Computed values

crystal & space group & system & functional & result & expt. \\
\hline
titanium vanadium molybdenum nitride (TiVMoN₃) & No. 156 & - & PBEsol & a-axis lattice constant 2.920 Å; unit-cell edge length c 7.471 Å; density ρ 7.127 g cm⁻³; ⟨dNN⟩ 2.071 Å; shortest V–neighbor distance in the first coordination shell 2.015 Å; longest V bond length in the first coordination shell 2.092 Å & - \\
niobium manganese silicide (Nb₅Mn₅Si₆) & No. 157 & - & PET-OMat-S (machine-learned potential) & modulus of rigidity (Hill average) 82.77 GPa; Young's modulus E in the Hill approximation 211.3 GPa; c11 274.8 GPa; c12 114.7 GPa; c13 86.00 GPa; c33 295.0 GPa & - \\
lithium tantalum oxide (LiTaO₃) & No. 63 & - & PBE & theoretical band gap Eg 3.67 eV & LiTaO3 (R3c): band gap = 4.7 eV \\
HfSiO₄ & No. 65 & shear strain of +3% between the [010] and [100] directions & HSE06@PBE & theoretical band gap Eg 3.79 eV & unstrained HfSiO4 (amorphous): band gap = 6.0 eV \\